First-principles data

As1 Cu1 Si1 Zr1 (#129), (100) surface plane, 7.3 Å film
functional: optB88-vdW
density of states within about 0.2 eV of the Fermi level: 0.520 states/eV per atom

CsRbCd2F6 (Fm-3m)
functional: PET-MAD-S 1.6 (machine-learned potential)
volume: 17.5 Å³ per atom

NbWAl6 (P4/mmm)
functional: MS2
density of states within about 0.4 eV of the Fermi level: 0.426 states/eV per atom

Al2 Ga1 In1 P4 (#8), (010) surface plane, 3.9 Å film
functional: r2SCAN
remark: doubtful: it includes the strain energy of another functional's geometry
surface energy: 0.72 J/m²

Cd3 Te4 Zn1 (#156), neutral missing zinc atom, 32-atom cell
functional: PBE
mean outward shift of the defect site's first shell of neighbours: -0.060 Å
largest shift of a host atom: 0.310 Å

Cd1 S3 Te1 Zn3 (#156), arsenic replacing tellurium, 1 in 4
functional: r2SCAN
lattice constant a: 3.973 Å
lattice constant c: 13.29 Å
mean distance from the doped site to its 4 nearest neighbours: 2.395 Å
change in volume per atom: -2.078 %

Ga2 In1 P3 (#156), germanium replacing gallium (site 1 of 2), 1 in 8
functional: r2SCAN
substitution energy: 1.74 eV

BaSi2 (P6/mmm), (11-20) surface, 8.2 Å film
functional: r2SCAN+SOC
remark: doubtful: it includes the strain energy of another functional's geometry
surface energy: 0.35 J/m²

La4N2S3 (Pnnm)
functional: PBE
volume: 24.1 Å³ per atom

B5 Ga1 In2 N8 (#6)
functional: r2SCAN
volume: 9.3 Å³ per atom

Hg2 Te3 Zn1 (#44), (010) surface plane, 20.6 Å film
functional: r2SCAN+rVV10
remark: doubtful: it includes the strain energy of another functional's geometry
surface energy: 0.26 J/m²

Sc2O3 (P-3m1), (0001) surface, 5.5 Å film
functional: PBEsol
surface energy: 0.62 J/m²

hexagonal InN, (10-10) surface plane, 12.3 Å film
functional: HSEsol
computed smallest direct gap: 0.884 eV
experimental value: bulk InN (P63mc): band gap = 0.7 eV (300 K, direct)

Li2TaNbS6 (Pmc21), W substituting for Ta, 1 in 4
functional: PBE
substitution energy: 1.79 eV

GeSiO4 (C2221)
functional: HSE06@PBE
computed band gap: 6.09 eV

Hf1 O9 Sr3 Ti1 Zr1 (#38)
functional: LDA
remark: doubtful: the cell and its end members may not have kept one structure
energy of mixing from Sr3ZrTi2O9 and Sr3ZrHf2O9 in the Cmmm structure: -1.831 meV/atom